formula  symmetry  functional  remark  enthalpy of formation [eV per atom]
In5Al2P5Sb2  R3m  DFT (PBEsol)  -  -0.2
tetragonal WNi2Cu  P4/mmm, no. 123  WC  doubtful: it includes the strain energy of another functional's geometry  0.0
orthorhombic GaB3P4  Amm2, no. 38  r2SCAN-L  -  -0.1
orthorhombic ZrPdIn2  Cmcm, no. 63  r2SCAN meta-GGA  -  -0.5
orthorhombic Hf2N2Se  Immm, no. 71  TM  doubtful: it includes the strain energy of another functional's geometry  -1.7
tetragonal CrIr8  I4/mmm, no. 139  SevenNet-0 (machine-learned potential)  -  -0.1
tetragonal BaAg2Al2  P4/nmm, no. 129  PET-OMat-S (machine-learned potential)  -  -0.2
triclinic cadmium diarsenate  P-1, no. 2  r2SCAN meta-GGA  -  -1.4
tetragonal ZnIn2SnSb4  I-42m, no. 121  MS0  doubtful: it includes the strain energy of another functional's geometry  -0.1
rhombohedral Sc4PtCu2Al  R-3m, no. 166  SG4  doubtful: it includes the strain energy of another functional's geometry  -0.6
Li5AgV2S6Se2  Cm  r2SCAN meta-GGA  -  -1.1
trigonal SrAgCu2Sb2  P-3m1, no. 164  r2SCAN meta-GGA  -  -0.4
hexagonal VAl5  P6_322, no. 182  DFT-LDA  doubtful: it includes the strain energy of another functional's geometry  -0.1
orthorhombic BaPb4Te2S3  Imm2, no. 44  DFT-LDA  doubtful: it includes the strain energy of another functional's geometry  -0.8
tetragonal La2RhCo3As4  P-4m2, no. 115  PET-OMat-S (machine-learned potential)  -  -0.8
monoclinic Li3Al2GaS6  Cm, no. 8  r2SCAN meta-GGA  -  -1.3
monoclinic NbSn2S6  C2/m, no. 12  r2SCAN+rVV10  -  -0.8
tetragonal Zr8Sn  I4/mmm, no. 139  HSE06 hybrid DFT  doubtful: it includes the strain energy of another functional's geometry  -0.1
WRh3  Pmmn  DFT-LDA  doubtful: it includes the strain energy of another functional's geometry  -0.3
BaTeS3  Pnma  PET-MAD-S 1.6 (machine-learned potential)  -  -1.1
monoclinic Hf5Se8  C2/m, no. 12  r2SCAN meta-GGA  -  -1.5
monoclinic boron disulfide  P2_1/c, no. 14  PBEsol+D3  doubtful: it includes the strain energy of another functional's geometry  -0.4
La3Au3AsP2H3  R3  r2SCAN meta-GGA  -  -0.9
triclinic K3ScH5F  P1, no. 1  PET-MAD-S 1.6 (machine-learned potential)  -  -0.9
rhombohedral ordered Ba0.5Sr0.125Ca0.375Te  R-3m, no. 166  DFT (PBEsol)  -  -1.7
tetragonal CaAl2Se4  I422, no. 97  DFT (PBEsol)  -  -1.2
tetragonal ordered TlAl0.5Ga0.5Se2  I-42m, no. 121  DFT (PBEsol)  -  -0.6
monoclinic ordered Cu2MgSi0.5Ge0.5Se3.5S0.5  Pm, no. 6  r2SCAN meta-GGA  -  -0.6
MgPb6S7  C2/m  MS0  doubtful: it includes the strain energy of another functional's geometry  -0.6
cubic Ta3W5  Im-3m, no. 229  HSE06 hybrid DFT  -  -0.1
monoclinic MoW2Mn6Si3  C2/m, no. 12  SCAN  doubtful: it includes the strain energy of another functional's geometry  -0.1
ScPtAg  P4/nmm  DFT-LDA  doubtful: it includes the strain energy of another functional's geometry  -0.7